crystal; symmetry; theory; result
LaBi2AlO6; R3; DFT-PBE; energy of formation -2.11 eV per atom
CSi2; Cm; DFT (LDA); volume 13.0 Å³ per atom